Within r2SCAN+rVV10, SiMe4 adsorbed on hydroxylated bixbyite In2O3(111), with 3.4 bridging OH per nm² (not dissociated, surface concentration 0.56E14 cm-2) is found to have a closest nonbonded contact between adsorbate H and surface In of 2.67 Å.